DFT results

With DFT-PBEsol, we obtain for a neutral interstitial H atom in La-Ir compound La2Ir in P-3m1 (27-atom cell) a near-Fermi-level density of states (DOS, window half-width ≈ 0.4 eV) of 0.810 states/eV per atom.

With optB88-vdW, we obtain for Zr incorporated on the Hf sublattice (site 5 of 5) in C3Hf5N4Ti2 in R3m (6.67% Zr) a near-Fermi-level density of states (DOS, window half-width ≈ 0.4 eV) of 0.260 states/eV per atom.

With DFT (LDA), we obtain for a neutral Mo-on-Ir antisite defect in molybdenum iridium silicide (MoIrSi) in Pnma (24-atom cell) a near-Fermi-level density of states (DOS, window half-width ≈ 0.4 eV) of 0.674 states/eV per atom.

Calculations on a neutral vacancy on the La sublattice (11-fold site) in lithium lanthanum titanium oxide (LiLa3Ti4O12) in Cm (40-atom cell) with DFT-HSE06 yield a near-Fermi-level density of states (DOS, window half-width ≈ 0.4 eV) of 0.166 states/eV per atom.

With OFR2, we obtain for the Sr-Pt-Zn compound SrPtZn in Pnma a near-Fermi-level density of states (DOS, window half-width ≈ 0.4 eV) of 0.350 states/eV per atom.

Calculations on B incorporated on the C sublattice (next to 3 Mo and 3 Ta) in C3Mo5N4Ta2 in P-6m2 (16.7% B) with HSE03 yield a near-Fermi-level density of states (DOS, window half-width ≈ 0.4 eV) of 0.378 states/eV per atom.

With AM05+U, we obtain for Eu incorporated on the Sr sublattice (next to 2 Pd and 10 Sn) in Sr-Pd-Sn compound Sr2PdSn3 in Fmmm (25% Eu) a near-Fermi-level density of states (DOS, window half-width ≈ 0.4 eV) of 0.453 states/eV per atom, a spin polarization near E_F of 0.04 %, a net magnetic moment of the simulation cell (spin only) of 7.1 μB and a maximum local spin moment of 6.766 μB.

With DFT-PBEsol, we obtain for Bi incorporated on the Sc sublattice (site 1 of 3) in yttrium scandium sulfide (Y3Sc5S8) in R-3m (1 in 10) a near-Fermi-level density of states (DOS, window half-width ≈ 0.4 eV) of 0.458 states/eV per atom.